First-principles data

a-SiO2 with 4.1 OH/nm², reaction (O)2Hf(NEtMe)2* + H2O → (O)2Hf(NEtMe)(OH)* + HNEtMe (co-reactant's ligand exchange; following O-H* + Hf(NEtMe)4 → O-Hf(NEtMe)3* + HNEtMe and then O-H* + O-Hf(NEtMe)3* → (O)2Hf(NEtMe)2* + HNEtMe; the grafted Hf is bonded to two O of the surface), periodic surface cell, 1.45 nm² | r2SCAN+rVV10 (remark: one patch of a glass that a learned potential made; the reference surface relaxed to a lower form) | new Hf-O bond length in the product: 1.94 Å
V_O–H complex near the a-SiO2/a-InGaZnO4 interface, model 2, z = 0.5 Å into amorphous InGaZnO4, with z = 0 at interface 2 | HSE (remark: one site in one model; the defect moves or rebonds away from this site; a lower structure may be missing; the passivant doesn't stay bonded at the defect; includes a wider rearrangement of the stack; not checked against measurements) | E_b(H) at E_F = E_V of a-InGaZnO4 (vs. free H atom, E_b > 0 means bound): 4.88 eV | energy released on binding a free H atom, with the Fermi level at mid-gap of amorphous InGaZnO4: 3.57 eV
F interstitial in amorphous In-Ga-O (In:Ga = 1:5), q = -1, fluoride, d(F–Ga) = 1.98 Å, d(F–In) = 2.23 Å | r²SCAN (remark: a learned potential made the glass) | highest local vibrational mode frequency of the defect (harmonic, frozen host): 369 1/cm | Bader charge q_Bader of that F: -0.79 e
La2Rh2Cd in P4/mbm, r2SCAN structure | r2SCAN+SOC | ρλ along the a axis at constant λ: 28.8 ×10⁻¹⁶ Ω m² | ρ₀λ product along c (constant mean free path approximation): 18.7 ×10⁻¹⁶ Ω m² | resistivity × mean free path (constant MFP, based on direction-averaged conductivity): 24.4 ×10⁻¹⁶ Ω m²
added fluorine atom in amorphous Ta2N, in one cell, at the highest saddle of the easiest endless path, with nearby atoms Ta 2.08, Ta 2.10, Ta 2.12, N 2.38, Ta 2.54 Å away, without zero-point energy | r²SCAN (remark: not checked against measurements; a most stable site has a host atom moved to another place, and a lower one may have been missed; for H in metallic glasses such barriers are mostly above the measured ones; a learned potential made the glass) | diffusion activation energy: 2.79 eV
a-HfO2 (6.7 OH/nm²), reaction EtI → I* + C2H5* (EtI = iodoethane), 1.19 nm² supercell, gas pressure 10 Pa | transition-state theory on optB88-vdW//r2SCAN+rVV10 (remark: r2SCAN+rVV10 missed its lab check on sticking probabilities; one patch of a glass that a learned potential made; the product can fall back, so it assumes a further step that takes 1 s; with estimated vibrations) | log₁₀ of the net reaction rate per surface site (s⁻¹) at 150 °C, side reactions ignored: -2.9 | log₁₀ of the net reaction rate per surface site (s⁻¹) at 250 °C, side reactions ignored: -2.3 | log₁₀ of the net reaction rate per surface site (s⁻¹) at 350 °C, side reactions ignored: -2.8 | log₁₀ of the net reaction rate per surface site (s⁻¹) at 450 °C, side reactions ignored: -4.1
the gas-phase abstraction MoO2Br2 + CH3 → MoO2Br + CH3Br | transition-state theory with Eckart tunneling on PW6B95-D3(BJ)//ωB97X-D3(BJ) (remark: not checked against measurements) | log10 rate constant (cm3 molecule-1 s-1, 100 °C, high-P limit): -17.2 | log10 rate constant (cm3 molecule-1 s-1, 200 °C, high-P limit): -16.3 | log10 rate constant (cm3 molecule-1 s-1, 300 °C, high-P limit): -15.7 | log10 rate constant (cm3 molecule-1 s-1, 400 °C, high-P limit): -15.2
neutral Ti atom interacting with a neutral As atom in vacuum, lowest potential curve found, separated-atom asymptote set to zero | scalar-relativistic MP2 (remark: not checked against measurements) | pair potential V(r) at r = 0.25 Å: 7870.9 eV | pair potential V(r) at r = 0.3 Å: 5115.7 eV | pair potential V(r) at r = 0.35 Å: 3521.9 eV | pair potential V(r) at r = 0.4 Å: 2510.3 eV | pair potential V(r) at r = 0.45 Å: 1751.8 eV | pair potential V(r) at r = 0.5 Å: 1247.9 eV
O vacancy near the interface of orthorhombic Hf0.5Zr0.5O2(100) on amorphous SiO2, mixed Hf/Si coordination (1 Hf, 1 Si), 0.6 Å inside a-SiO2 from interface 1 | TASK (remark: one site in one model; includes a wider rearrangement of the stack; not converged with the cell's size; the same calculation in HSE06 missed its lab check) | effective electron correlation energy, U_eff, of the defect in charge state +1: -3.19 eV
wurtzite GaN in P6_3mc, Li in an interstitial position | r2SCAN with HSE06 band edges (remark: a lower state may be missing) | most positive stable charge state: 1 e | minimum stable charge q_min: 0.00 e
decomposition of adsorbed SiCl2N(C(CH3)(NCH3))(CH3) to adsorbed SiClN(C(CH3)(NCH3))(CH3) and an adsorbed chlorine atom on the silicon-terminated (111) surface of NiSi2 | r2SCAN+rVV10//rev-vdW-DF2 (remark: not checked against measurements) | reaction energy with each species adsorbed separately: -0.29 eV
loss of one Cl atom from adsorbed SiClOH to the surface, forming SiOH* and Cl*, on Si-terminated MoSi2(112) in the tetragonal phase | rev-vdW-DF2 (remark: not checked against measurements; the surface itself rearranges) | reaction energy with each species adsorbed separately: -0.20 eV